DFT results

an extra F atom in amorphous Ta50C25N25, in one cell, at the highest saddle of the easiest endless path, with nearby atoms Ta 2.10, Ta 2.16, N 2.23, N 2.25, Ta 2.40, Ta 2.57 Å away
functional: r²SCAN
remark: a learned potential made the glass
imaginary vibrational frequency of F in the fixed host (lowest of three modes): 116 cm⁻¹
vibrational frequency of F in the fixed host (middle of three modes): 449 cm⁻¹
vibrational frequency of F in the fixed host (highest of three modes): 513 cm⁻¹